Computed values

Q: What does PET-OMat, anharmonic (SCPH), at 300 K, on a structure that the potential relaxed and DFT didn't give for C2 Fe1 Sc1 (#194) (temperature: 300)?
A: The volume at 300 K from SCPH with a machine-learned potential is 10.25 Å^3/atom.

Task: estimate the r2SCAN+rVV10 result for Cr2 S1 Te2 (102) (#60) (remark: perhaps lowered by a distortion).
Answer: γ_surf 0.8 J/m2

Q: What does r2SCAN+rVV10 give for ScWP2 (P63mc)?
A: The volume per atom is 16 Å^3/atom.

Q: What does r2SCAN+U give for chromium(III) fluoride (CrF3) (#167)?
A: The weak magnetisation μ0M is 60.9 mT.

Q: What does r²SCAN give for In2 N1 (#156)?
A: The calculated density is 6.87 g/cm3, the cohesive energy (E_coh) is 3.19 eV/atom and the Fermi-level density of states is 0.14 per eV per atom.

Task: estimate the r²SCAN result for DyYbHf (P4/nmm) (remark: 4f moments left out).
Answer: total magnetic moment per atom 0.0 μ_B/atom

Task: estimate the diffusion Monte Carlo on cohesion (with LDA's fixed nodes) result for KCaAsO4·8H2O (#38).
Answer: DMC cohesive energy 3.83 eV/atom

Task: estimate the r2SCAN+U result for cobalt trifluoride (CoF3) (#15).
Answer: shear modulus G 30 GPa and Young modulus 68 GPa

Q: What does r2SCAN+U+rVV10 give for Ge1 Mn1 O4 Pb1 (#62)?
A: The compression modulus is 91 GPa.

Task: estimate the r²SCAN result for Ag1 Na1 O2 (#14).
Answer: E_f -0.8 eV/atom

Task: estimate the r2SCAN+U result for In1 O3 V1 (#5).
Answer: formation energy ΔEcp relative to the most competing phases 29 meV per atom

Task: estimate the r2SCAN+U result for C2 Li3 Mn1 O8 (#2).
Answer: calculated density 2.75 g/cm3 and formation energy ΔEcp relative to the most competing phases 119 meV per atom

Q: What does r2SCAN+rVV10 give for F8 Sc1 Ta1 (#4)?
A: The volume per atom is 12 Å^3/atom.

Task: estimate the HSE06 result for K1 Mn1 O2 (#122).
Answer: mean AM spin splitting at the HSE06 level 0.023 eV

Q: What does r²SCAN give for Be2 Mg1 V1 (#156)?
A: The total magnetic moment per atom is 0.3 μ_B/atom.

Task: estimate the r²SCAN result for C1 Mn1 V1 (#33).
Answer: shear modulus G 115 GPa and Young modulus 280 GPa